Computed values

When manganese phosphorus trisulfide (C2/m) is calculated with DFT-LDA (remark: not the ground state), the net spin moment is 0.98 μ_B/atom.